Simulation summary

formula & space group & system & functional & remark & result \\
\hline
an extra Mo atom in amorphous SiOCN with 11% H & - & mean over cells' lowest sites & r2SCAN+rVV10 on r2SCAN geometries & not checked against measurements; the glass is a bond-switching model; inside a band & (2+/3+) charge transition level above the VBM -0.25 eV \\
an extra Na atom in amorphous SiO2 of ordinary density, built by bond switching & - & mean over cells' lowest sites & r2SCAN+rVV10 on r2SCAN geometries & not checked against measurements; the glass is a bond-switching model; charge or spin leaves the guest in some cells & (0/+) charge transition level above the VBM 5.68 eV \\
ordered Ga0.125Al0.875N & Cm, #8 & Fe_Al center, ordered alloy, Wyckoff position 2a, coordinated by 4 N at an average distance of 1.90 Å & r2SCAN with HSE06 band edges & less sure for a partly filled d or f shell; a charge may not be stable; the host's gap may be too narrow; this method missed its lab check & (+/2+) charge transition level above the VBM 0.21 eV; (+/2+) charge transition level below the CBM 5.02 eV \\
ceria (CeO2) & Fm-3m & La on Ce's site & DD-RSH-CAM & less sure for a partly filled d or f shell; r2SCAN misplaces the host's 4f levels; this method missed its lab check & (2+/3+) charge transition level above the VBM 1.06 eV; (2+/3+) charge transition level below the CBM 4.07 eV; (+/2+) charge transition level above the VBM 1.32 eV; (+/2+) charge transition level below the CBM 3.81 eV; (−/+) charge transition level above the VBM 1.50 eV; (−/+) charge transition level below the CBM 3.64 eV \\
ScAl7N8 & Cm & interstitial Ti, an ordered alloy & HSE06 & a lower state may be missing; less sure for a partly filled d or f shell; the host's gap may be too narrow; this method missed its lab check & (0/+) charge transition level above the VBM 4.69 eV; (0/+) charge transition level below the CBM 0.69 eV \\
CaF2 & Fm-3m & Ga on Ca's site & G₀W₀@r2SCAN + r2SCAN relaxation energies & the host's gap may be too narrow; not converged with the cell's size; not checked against measurements & (−/+) charge transition level above the VBM 7.17 eV \\
diamond cubic Si & Fd-3m & Sn on Si's site next to interstitial Si, net spin 0 μB at charge +2 and 1 μB at charge +1 & HSE06 & one charge is never the lowest (negative U) & (+/2+) charge transition level above the VBM 0.73 eV; (+/2+) charge transition level below the CBM 0.41 eV \\
zinc oxide (ZnO) & - & N_O center, total magnetic moment 2 μB for q = +3 and 1 μB for q = +2 & DD-r2SCAN & one charge is never the lowest (negative U) & (2+/3+) charge transition level above the VBM 1.30 eV; (2+/3+) charge transition level below the CBM 2.05 eV \\